DFT results

TaNb4Ge3 [I4/mcm] | r²SCAN | V/N 17 Å3/atom